## ordered Hf0.5Zr0.5O2 (P21), substitutional Ce impurity at the Hf site (CeHf), alloy with ordered site occupancies
r2SCAN meta-GGA results
remark: this charge state isn't settled
Bader charge of the Ce atom (defect charge +2): 2.42 e
Bader charge of the Ce atom (defect charge 0): 2.41 e
Bader charge of the Ce atom (defect charge -1): 2.13 e
Bader charge of the Ce atom (defect charge -3): 2.02 e